Simulation summary

V4SrRaN8 (No. 162) by r²SCAN => average volume per atom 14.9 Å³ per atom
GaCu2Ca2 (No. 71) by r²SCAN => formation energy from the elements -0.30 eV/atom